Sr2SnMnO6 (P-3m1); rVV10+U (remark: not the ground state); m<sub>e</sub>* 1.37 m_e